First-principles data

wurtzite AlN (space group P63mc), interstitial H, charge 0, spin 1/2, about C3v symmetry, nucleus: Al with 4 N at 1.89 to 1.90 Å, 2.45 Å from the atom with the most spin, mean of 3 alike by HSE06 hybrid DFT (remark: this charge is never the stable one; the isotropic part lacks core polarization) => isotropic ²⁷Al HFCC 4.49 MHz, b(²⁷Al) = (A∥ − A_iso)/2 1.03 MHz
sapphire (aluminium oxide), H–Mg defect pair (Hᵢ–Mg_Al), charge -1, spin 1/2, about C3 symmetry, nucleus: Al with 6 O at 1.83 to 2.02 Å, 3.65 Å from the atom with the most spin, mean of 3 alike by HSE06 hybrid DFT (remark: this charge is never the stable one; the isotropic part lacks core polarization) => isotropic ²⁷Al HFCC 2.83 MHz, b(²⁷Al) = (A∥ − A_iso)/2 0.52 MHz
HfZrO4 (space group Pc), Al on Hf's site next to a vacancy of O, polar orthorhombic phase, Hf and Zr in alternate (001) planes, charge +2, spin 1/2, on the O site with 2 Hf and 2 Zr at a mean 2.19 Å, about C1 symmetry, nucleus: Al with 6 O at 1.91 to 1.96 Å, part of the defect, 1.94 Å from the atom with the most spin by HSE06 hybrid DFT (remark: the isotropic part lacks core polarization) => isotropic ²⁷Al HFCC -26.6 MHz, b(²⁷Al) = (A∥ − A_iso)/2 0.99 MHz
antiferrodistortive strontium titanium oxide, Al-on-Ti substitution (Al_Ti), charge 0, spin 1/2, about C1 symmetry, nucleus: Al with 6 O at 1.88 to 1.95 Å, part of the defect, 1.92 Å from the atom with the most spin by PBEsol on HSE06 geometries (remark: this charge is never the stable one; some of the distortion may be the host's own; the isotropic part lacks core polarization) => isotropic ²⁷Al HFCC -13.6 MHz, b(²⁷Al) = (A∥ − A_iso)/2 0.45 MHz
elemental silicon, Ga–Al defect pair (Ga_Si–Al_Si), charge -1, spin 1/2, about C3v symmetry, nucleus: Al with 3 Si at 2.41 Å and 1 Ga at 2.60 Å, part of the defect, 2.6 Å from the atom with the most spin by DD-PBE0 on HSE06 geometries (remark: the isotropic part lacks core polarization) => isotropic ²⁷Al HFCC 48.0 MHz, b(²⁷Al) = (A∥ − A_iso)/2 28.3 MHz
β-trisilicon tetranitride, C–Al defect pair (C_Si–Al_Si), charge 0, spin 1/2, about C1 symmetry, nucleus: Al with 4 N at 1.81 to 1.93 Å, part of the defect, 3.33 Å from the atom with the most spin by HSE06 hybrid DFT (remark: the isotropic part lacks core polarization) => isotropic ²⁷Al HFCC -4.15 MHz, b(²⁷Al) = (A∥ − A_iso)/2 0.47 MHz